| Crystal | Symmetry | System | Theory | Remark | Effective mass of electrons [mₑ] |
|---|---|---|---|---|---|
| CdSnSCl2 | Cmcm | sheet, 1 layer | HSE12s | doubtful | 2.33 |
| Cs$_{3}$TaS$_{2}$Se$_{2}$ | Fmm2, No. 42 | - | r2SCAN meta-GGA | - | 0.98 |